wurtzite ZnO (P6$_3$mc, #186), +1% [0001] uniaxial strain by DFT (PBE) (remark: doubtful) -> one-third of the trace of the high-frequency dielectric tensor 5.721; vs measured: unstrained ZnO (wurtzite, P63mc): electronic permittivity 3.75
trigonal Ti$_2$Si$_3$C$_5$ (P3m1, #156), under 20 GPa pressure by DFT (r2SCAN) -> one-third of the trace of the high-frequency dielectric tensor 10.34, direction-averaged n(0) 3.216
hexagonal MoSeTe (P6$_3$mc, #186), ε$_{biax}$ = +1% in the (0001) plane, all other strains zero by PBE+D3(BJ) (remark: doubtful) -> one-third of the trace of the high-frequency dielectric tensor 16.44, direction-averaged n(0) 4.055
cubic BiCl$_3$ (Pm$\bar{3}$m, #221), (001) in-plane biaxial strain of +2% by DFT (PBEsol) (remark: doubtful: the k-mesh, or the interpolation on it, may be too coarse) -> one-third of the trace of the high-frequency dielectric tensor 5.042, direction-averaged n(0) 2.245
anatase-type ZrO$_2$ by DFT (PBE) -> one-third of the trace of the high-frequency dielectric tensor 4.416, direction-averaged n(0) 2.102, birefringence n$_∥$ − n$_⊥$ relative to the optic axis -0.048; vs measured: ZrO2 (baddeleyite, P21/c): size of the birefringence 0.07 (greatest minus least index); ZrO2 (phase not stated): electronic permittivity 4.8 (from refractive index squared), refractive index 2.2 (at 633 nm)
rock-salt MgO by PBE+D3(BJ) -> one-third of the trace of the high-frequency dielectric tensor 3.152, direction-averaged n(0) 1.776, birefringence n$_∥$ − n$_⊥$ relative to the optic axis 0.000; vs measured: electronic permittivity 2.95 (NaCl type, infrared reflectivity oscillator fit), refractive index 1.736 (mean index)
HfSiO4 (F-43m), -2.4% biaxial strain in the (001) plane by DFT (PBEsol) -> one-third of the trace of the high-frequency dielectric tensor 2.238, direction-averaged n(0) 1.496, birefringence n$_∥$ − n$_⊥$ relative to the optic axis 0.029; vs measured: unstrained HfSiO4 (phase not stated): electronic permittivity 3.8
cubic BP, (001) in-plane biaxial strain of +1.5% by DFT-LDA -> one-third of the trace of the high-frequency dielectric tensor 9.206; vs measured: unstrained BP (zincblende, F-43m): electronic permittivity 8.6
rhombohedral KNO$_3$ (R3m, #160) by PBE+D3(BJ) -> one-third of the trace of the high-frequency dielectric tensor 2.133, direction-averaged n(0) 1.460, birefringence n$_∥$ − n$_⊥$ relative to the optic axis -0.201; vs measured: KNO3 (niter, Pnma): size of the birefringence 0.172 (single crystal, at 589 nm); KNO3 (orthorhombic nitre, Pnma): refractive index 1.44 (at 589 nm, mean refractive index)
CuAu-ordered GaAlAs2 (P-4m2) by RPBE -> one-third of the trace of the high-frequency dielectric tensor 10.64
monoclinic La$_4$N$_3$F$_3$ (P2/m, #10) by DFT (PBE) (remark: doubtful) -> one-third of the trace of the high-frequency dielectric tensor 6.143, direction-averaged n(0) 2.479
TiSiC2 (P3m1), -1.5% biaxial strain in the (0001) plane by DFT (PBEsol) (remark: doubtful) -> one-third of the trace of the high-frequency dielectric tensor 13.02, direction-averaged n(0) 3.609
orthorhombic Zn$_5$SSe$_3$Te (Imm2, #44), (001) in-plane biaxial strain of +0.8% by DFT (PBE) (remark: doubtful) -> one-third of the trace of the high-frequency dielectric tensor 7.511, direction-averaged n(0) 2.741
BaMg2PAs (P4mm) by DFT (PBE) (remark: doubtful) -> one-third of the trace of the high-frequency dielectric tensor 7.522, direction-averaged n(0) 2.743
AlSb (F-43m), +3% biaxial strain in the (111) plane by DFT (PBEsol) (remark: doubtful) -> one-third of the trace of the high-frequency dielectric tensor 12.75; vs measured: unstrained AlSb (zincblende, F-43m): electronic permittivity 10.24 (from refractive index)
AgI (F-43m), started as I-4m2 by DFT (PBEsol) (remark: doubtful) -> one-third of the trace of the high-frequency dielectric tensor 5.547, direction-averaged n(0) 2.355; vs measured: electronic permittivity 4.9 (zincblende), refractive index 2.22 (sphalerite, at 589 nm)
Al2PAs (P3m1) by DFT (PBEsol) -> one-third of the trace of the high-frequency dielectric tensor 8.828
CuAu-ordered Ga$_2$PAs, (001) in-plane biaxial strain of +1% by DFT (PBE) (remark: doubtful) -> one-third of the trace of the high-frequency dielectric tensor 13.34
CaS (Fm-3m), on the lattice of SrS by DFT (PBEsol) -> one-third of the trace of the high-frequency dielectric tensor 4.889, direction-averaged n(0) 2.211, birefringence n$_∥$ − n$_⊥$ relative to the optic axis 0.000
alpha-CsCl (Pm-3m) by DFT (PBE) -> one-third of the trace of the high-frequency dielectric tensor 2.740; vs measured: electronic permittivity 2.6 (square of refractive index)
BaF2 (Fm-3m), on the lattice of SrF2 by DFT (PBE) -> one-third of the trace of the high-frequency dielectric tensor 2.525, direction-averaged n(0) 1.589, birefringence n$_∥$ − n$_⊥$ relative to the optic axis 0.000; vs measured: unstrained BaF2 (8-coordinated Ba): refractive index 1.475 (at 589 nm); unstrained BaF2 (fluorite, Fm-3m): electronic permittivity 2.17 (298 K)
hexagonal BiTeCl (P6$_3$mc, #186) by PBE+D3(BJ) (remark: doubtful) -> one-third of the trace of the high-frequency dielectric tensor 9.493, direction-averaged n(0) 3.081
hexagonal LiGaC (P6$_3$/mmc, #194) by PBEsol+D3(BJ) -> one-third of the trace of the high-frequency dielectric tensor 11.32, direction-averaged n(0) 3.365
HgZn3S4 (P3m1), -1.5% biaxial strain in the (0001) plane by DFT (PBE) (remark: doubtful) -> one-third of the trace of the high-frequency dielectric tensor 6.960, direction-averaged n(0) 2.638